DFT results

Crystal & Symmetry & Case & Theory & Remark & Result & experiment \\
\hline
zinc-blende BeSe & - & - & DSH & - & calculated minimum direct band gap 5.875 eV & smallest direct gap = 5.5 eV (zincblende, direct gap at zone centre) \\
MgCdZn2Se4 & I-42m & - & DFT-r2SCAN & - & electron band mass 0.15 m0 & - \\
In4P2AsSb & P3m1 & -1% (0001) biaxial strain & WC & - & volume per atom 27.7 Å^3/atom & - \\
ZrGaZn2 & I4/mmm & - & PET-OMAD-S (machine-learned potential) & without LO-TO splitting & highest optical phonon frequency at Γ 229 cm⁻¹ & - \\
RhPt2Zn & P4/mmm & - & PET-MAD-S 1.6 (machine-learned potential) & - & bulk modulus K 213 GPa & - \\
ZrCu2Ge2 & I4/mmm & - & DFT-PBEsol & - & bulk modulus K 138 GPa & - \\
Sr3Cr2O6 & I4/mmm & - & DFT-PBEsol & - & C44 55.64 GPa; max. atomic spin moment ms 2.238 μ_B; VRH Poisson's ratio 0.257; isotropic aggregate VP 6.346 km s⁻¹; polycrystalline transverse sound velocity 3.627 km s⁻¹; Debye characteristic temperature from elastic data 507.7 K & - \\
CsInSe2 & C2/c & - & DFT-r2SCAN & - & volume per atom 38.5 Å^3/atom & - \\
pyrite-type MgO2 & - & -3% (001) biaxial strain & DFT-r2SCAN & without LO-TO splitting & highest optical phonon frequency at Γ 932 cm⁻¹ & - \\
RhPt2Sn & P4/mmm & -1.2% uniaxial strain parallel to [110] & DFT-r2SCAN & - & calculated energy band gap 0.00 eV & - \\
LaRu2Si2N & I4/mmm & +1.5% uniaxial strain parallel to [110] & DFT-PBEsol & - & electronic density of states near the Fermi level (within about 0.2 eV) 0.276 states/eV per atom; elastic strain energy 1.882 meV per atom; tension-positive uniaxial stress 2.547 GPa & - \\
HgGaAlS3Se & P1 & - & DFT-PBEsol & - & ε∞ (isotropic average) 6.947; orientationally averaged refractive index in the long-wavelength limit 2.636 & - \\
Na4AuIBrCl & P2/m & - & optB88-vdW & - & calculated energy band gap 2.45 eV & - \\
MgAg2Al2 & C2/m & under 1.5 GPa pressure & DFT-HSE06 & - & volume per atom 17.4 Å^3/atom & - \\
PdSe5 & P2/m & - & DFT-PBEsol & - & polycrystalline transverse sound velocity 1.940 km s⁻¹; Debye characteristic temperature from elastic data 234.2 K & - \\
Ti3Ni3In2Ga & Amm2 & - & DFT-PBEsol & - & bulk modulus K 143 GPa & - \\
NaCdPTe4 & I-4 & - & DFT-r2SCAN & without LO-TO splitting & highest optical phonon frequency at Γ 352 cm⁻¹ & - \\
SrSbO3 & R-3 & - & DFT-HSE06 & doubtful: two programs disagree under PBEsol & calculated energy band gap 2.17 eV & - \\
Ba4N2FBr & R-3m & - & PET-MAD-S 1.6 (machine-learned potential) & - & bulk modulus K 44 GPa & - \\
Cs2KMoBr6 & Fm-3m & - & PBEsol+SOC & - & net spin moment 0.30 μB/atom & - \\
Ta3TiRh4 & I4/mmm & - & DFT-r2SCAN & - & electronic density of states near the Fermi level (within about 0.2 eV) 0.848 states/eV per atom & - \\
K2MgGeSe4 & I-42m & - & AM05 & - & ε∞ (isotropic average) 5.148; orientationally averaged refractive index in the long-wavelength limit 2.269; birefringence (ne − no) 0.178 & - \\
GaAl4N2P3 & I-4m2 & - & DFT-r2SCAN & - & volume per atom 15.8 Å^3/atom & - \\
KRbGa2F6 & P1 & - & PET-MAD-S 1.6 (machine-learned potential) & - & volume per atom 18.2 Å^3/atom & - \\